{"compound": "hexagonal boron nitride", "system": "substitutional Mg impurity at the B site complexed with a substitutional Mg impurity at the B site (Mg(B)–Mg(B)), at the measured lattice, charge -1, spin 1/2, about C1 symmetry, nucleus: B with 3 N at 1.38 to 1.46 Å, 1.38 Å from the atom with the most spin", "method": "DD-PBE0 on HSE06 geometries", "remark": "this charge is never the stable one", "isotropic ¹¹B hyperfine coupling a [MHz]": -28.2, "axial ¹¹B hyperfine coupling b (A∥ = a + 2b) [MHz]": 5.03, "quadrupole coupling eQVzz/h of ¹¹B [MHz]": 3.63, "net spin on the atom (in its Voronoi cell) [electrons]": -0.005}